First-principles data

r2SCAN+rVV10//rev-vdW-DF2 gives the reaction MoH2Cp2* → MoHCp2* + H* on Mo(110) precovered with 4.6 H per nm² (simulation cell of 1.75 nm² in the surface plane) (remark: the same calculation in rev-vdW-DF2 missed its lab check on clean surfaces' barriers; the clean surface's value is doubtful) an energy of the transition state less that on the clean surface, both relative to the gas of 0.03 eV. optB88-vdW//rev-vdW-DF2 predicts that the reaction SiH2I2* → SiHI2* + H* on Si-terminated CoSi2(111) precovered with 4.0 (Cp) per nm² (simulation cell of 1.49 nm² in the surface plane) (remark: the same calculation in rev-vdW-DF2 missed its lab check on clean surfaces' barriers; the clean surface's cell may differ in width; the clean surface's value is doubtful) has an energy of the transition state less that on the clean surface, both relative to the gas of 0.56 eV. rev-vdW-DF2 predicts that the reaction Ru(dmbd)(CO)3* + O* → Ru(CO)3* + CH3C(CH2)C(CH2)(CH3)O* on Ru(0001) precovered with 7.5 O per nm² (1.59 nm² cell, dmbd: 2,3-dimethylbutadiene) (remark: this method missed its lab check on clean surfaces' barriers; the barrier may be too high, as the path starts above the reactants' lowest state; only an estimate, as no saddle converged; the clean surface's cell may differ in width; the clean surface's value is doubtful) has an energy of the transition state less that on the clean surface, both relative to the gas of 2.51 eV. r2SCAN+rVV10//rev-vdW-DF2 predicts that the reaction Ir(acac)3* → Ir(acac)2* + acac* on Ir(111) precovered with 3.7 NH per nm² (1.61 nm² cell, acac: acetylacetonate) (remark: the same calculation in rev-vdW-DF2 missed its lab check on clean surfaces' barriers; the search may have missed a lower arrangement of the layer; the clean surface was searched harder than the layer; it binds differently on the clean surface; the clean surface's value is doubtful) has an energy of the transition state less that on the clean surface, both relative to the gas of 1.09 eV. rev-vdW-DF2 gives the dissociation of adsorbed N₂H₄ to adsorbed NH₂NH and H on Rh(111) with 1.3 preadsorbed acetylacetonate ligands per nm² (1.57 nm² cell, acac: acetylacetonate) (remark: this method missed its lab check on clean surfaces' barriers; the clean surface's cell may differ in width) an energy of the transition state less that on the clean surface, both relative to the gas of -0.11 eV. optB88-vdW//rev-vdW-DF2 predicts that the reaction SiH3N(CH3)2* → SiH2N(CH3)2* + H* on Co/Si-terminated CoSi(100) precovered with 1.3 iPr-amd per nm² (1.56 nm² cell, iPr-amd: N,N'-diisopropylacetamidinate) (remark: the same calculation in rev-vdW-DF2 missed its lab check on clean surfaces' barriers; the clean surface's cell may differ in width) has an energy of the transition state less that on the clean surface, both relative to the gas of 0.76 eV. rev-vdW-DF2 predicts that the reaction TiCpCl* → TiCl* + (Cp)* on Si-terminated C54-TiSi2(111) precovered with 8.8 Si per nm² (simulation cell of 1.36 nm² in the surface plane) (remark: this method missed its lab check on clean surfaces' barriers; the saddle is mainly another motion than the bond's breaking; the clean surface's value is doubtful) has an energy of the transition state less that on the clean surface, both relative to the gas of -0.12 eV. rev-vdW-DF2 predicts that the reaction MoCl5* → MoCl4* + Cl* on Si-terminated tetragonal MoSi2(112) precovered with 7.3 H per nm² (1.24 nm² cell) (remark: this method missed its lab check on clean surfaces' barriers; the surface itself rearranges; the layer rearranges into a higher form than its reference, and a lower one may exist; it binds differently on the clean surface) has an energy of the transition state less that on the clean surface, both relative to the gas of 1.48 eV.